Compound, Space group, Theory, Electron effective mass m* [m0]
TeGeO4, Cmmm, r2SCAN+rVV10, 0.82